First-principles data

a-Si3N4 with 4.3 NH2/nm² and 4.3 NH/nm², etch step (*N)3Si(NH2) + HF(g) + NH3(g) → (*N)3SiF + NH3(g) + NH3(g) (HF replacing NH2, with NH3 as the proton's relay), at the Si that starts bonded to N at 1.72, N at 1.75, N at 1.77 and N at 1.77 Å, whose 1.72 Å bond breaks, 1.16 nm² cell by transition-state theory on HSE06-D3(BJ)//r²SCAN+rVV10 (remark: r2SCAN+rVV10 missed its lab check on barriers; a lower adsorbed state, with the proton already passed, may exist; a proton is already shared or passed in the adsorbed state; its edge-sharing tetrahedra may be unusually reactive; one patch of a glass that a learned potential made; one site of one small amorphous model; the surface is metastable, as it has a lower form) → log10 of the rate constant of crossing the barrier in s⁻¹ (from the adsorbed state, 25 °C) -11.2, log10 of the rate constant of crossing the barrier in s⁻¹ (from the adsorbed state, 250 °C) -1.1, log10 of the rate constant of crossing the barrier in s⁻¹ (from the adsorbed state, 600 °C) 4.3
otherwise H-covered Si(001)-2×1 with rebonded SB steps, reaction SiH3CH3(g) → SiH2CH3* + H* (dissociative adsorption) at two neighbouring rebonded atoms at a step's foot (bare Si and bare Si), 4.73 nm² cell by transition-state theory on r²SCAN+rVV10 (remark: this method missed its lab check on barriers; the saddle may be that of another motion) → log10 of the rate constant of crossing the barrier in s⁻¹ (from the adsorbed state, 800 °C) 11.9
clean (101) surface of anatase TiO2, etch step HF(g) → F (on 1 Ti) + H (on 1 O) (HF splitting its H-F bond, starting over Ti and O), 1.16 nm² cell by transition-state theory on r²SCAN+rVV10 (remark: not checked against measurements) → log10 of the rate constant of crossing the barrier in s⁻¹ (from the adsorbed state, 25 °C) 11.5, log10 of the rate constant of crossing the barrier in s⁻¹ (from the adsorbed state, 250 °C) 11.8, log10 of the rate constant of crossing the barrier in s⁻¹ (from the adsorbed state, 600 °C) 12.0
α-cristobalite SiO2(101) with 4.9 single silanols per nm², reaction O-H* + GeMe4 → O-GeMe3* + CH4 (first ligand exchange), 1.63 nm² cell by transition-state theory on r²SCAN+rVV10 (remark: this method missed its lab check on barriers) → log10 of the rate constant of crossing the barrier in s⁻¹ (from the adsorbed state, 300 °C) -2.0, log10 of the rate constant of crossing the barrier in s⁻¹ (from the adsorbed state, 400 °C) 0.0
stepped (000-1) surface of 4H-SiC (bilayer step height), all other surface sites capped by H, reaction C3H8(g) → CH(CH3)2* + H* (dissociative adsorption; CH(CH3)2 goes to the Si atom and H to the C atom) at an atom of a step's edge and a top atom bonded to it (bare Si and bare C), 2.62 nm² cell by transition-state theory on r²SCAN+rVV10 (remark: this method missed its lab check on barriers) → log10 of the rate constant of crossing the barrier in s⁻¹ (from the adsorbed state, 1100 °C) 7.8
Si0.5Ge0.5(100)-(2×1), with one H on each dimer atom, reaction Si-H* + ZrCl4 → Si-ZrCl3* + HCl (ligand exchange on a hydrogen-ended surface), 1.22 nm² cell by transition-state theory on HSE06-D3(BJ)//r²SCAN+rVV10 (remark: not checked against measurements; one random arrangement of the alloy; the products lie above the transition state) → log10 of the rate constant of crossing the barrier in s⁻¹ (from the adsorbed state, 300 °C) -0.1, log10 of the rate constant of crossing the barrier in s⁻¹ (from the adsorbed state, 400 °C) 1.9
hydroxylated monoclinic HfO2(-111), with 2.3 terminal OH and 2.3 bridging OH per nm², reaction O-H* + O-HfBr3* → (O)2HfBr2* + HBr (later ligand exchange; following O-H* + HfBr4 → O-HfBr3* + HBr; the grafted Hf is bonded to two O and one OH of the surface), 1.31 nm² cell by transition-state theory on r²SCAN+rVV10 (remark: this method missed its lab check on barriers; a lower path may exist; other bonds change too; the products lie above the transition state; the saddle may be that of another motion) → log10 of the rate constant of crossing the barrier in s⁻¹ (100 °C) -12.6, log10 of the rate constant of crossing the barrier in s⁻¹ (200 °C) -7.1, log10 of the rate constant of crossing the barrier in s⁻¹ (300 °C) -3.5, log10 of the rate constant of crossing the barrier in s⁻¹ (400 °C) -1.0
α-AlF3(01-12) with one added AlF3 unit, ligand transfer F* + AlCl(CH3)2 → CH3* + AlFCl(CH3), which hands CH3 to the added Al atom (originally bonded to 5 F), 1.92 nm² cell by transition-state theory on rev-vdW-DF2//r²SCAN+rVV10 (remark: r2SCAN+rVV10 missed its lab check on barriers; a higher saddle may lie on the way; the barrier may be largely the molecule's release from another site; the products lie above the transition state) → log10 of the rate constant of crossing the barrier in s⁻¹ (from the adsorbed state, 150 °C) -8.4, log10 of the rate constant of crossing the barrier in s⁻¹ (from the adsorbed state, 250 °C) -4.3, log10 of the rate constant of crossing the barrier in s⁻¹ (from the adsorbed state, 350 °C) -1.5
bare Mo(110) facet, reaction C5H5* + H* → CpH (ligand's removal by adsorbed hydrogen; following CpH → C5H5* + H*), 1.12 nm² cell by transition-state theory on rev-vdW-DF2//r²SCAN+rVV10 (remark: not checked against measurements; the products lie above the transition state) → log10 of the rate constant of crossing the barrier in s⁻¹ (100 °C) 0.8, log10 of the rate constant of crossing the barrier in s⁻¹ (200 °C) 3.4, log10 of the rate constant of crossing the barrier in s⁻¹ (300 °C) 5.1, log10 of the rate constant of crossing the barrier in s⁻¹ (400 °C) 6.4
hydroxylated (0001) surface of α-Al2O3 with a bridging OH density of 15.3 nm⁻², reaction O-SiMe2(NMe2)* + H2O → O-SiMe2(OH)* + HNMe2 (co-reactant's ligand exchange; following O-H* + SiMe2(NMe2)2 → O-SiMe2(NMe2)* + HNMe2; the grafted Si is bonded to one O of the surface), 1.37 nm² cell by transition-state theory on HSE06-D3(BJ)//r²SCAN+rVV10 (remark: r2SCAN+rVV10 missed its lab check on barriers) → log10 of the rate constant of crossing the barrier in s⁻¹ (from the adsorbed state, 300 °C) -3.8, log10 of the rate constant of crossing the barrier in s⁻¹ (from the adsorbed state, 400 °C) -1.5
(110) surface of tungsten carrying 0.9 F per nm² on the terrace, etch step *WO2 + *F → WO2F(g) (the W is an adatom, and takes F from the terrace), 1.13 nm² cell by transition-state theory on r²SCAN+rVV10 (remark: not checked against measurements; a higher saddle may lie on the way; the products lie above the transition state) → log10 of the rate constant of crossing the barrier in s⁻¹ (25 °C) -2.6, log10 of the rate constant of crossing the barrier in s⁻¹ (250 °C) 3.9, log10 of the rate constant of crossing the barrier in s⁻¹ (600 °C) 7.4
H-passivated Si(001) (2×1) in which the first atom's dimer partner is one Ga atom, reaction H* + H* → H2(g) (recombinative desorption) at neighbouring atoms of two dimers in one row (Si-H and Si-H), no H on Ga, 2.36 nm² cell by transition-state theory on rev-vdW-DF2//r²SCAN+rVV10 (remark: r2SCAN+rVV10 missed its lab check on barriers) → log10 of the rate constant of crossing the barrier in s⁻¹ (400 °C) -0.7, log10 of the rate constant of crossing the barrier in s⁻¹ (600 °C) 2.8, log10 of the rate constant of crossing the barrier in s⁻¹ (800 °C) 5.0, log10 of the rate constant of crossing the barrier in s⁻¹ (1000 °C) 6.4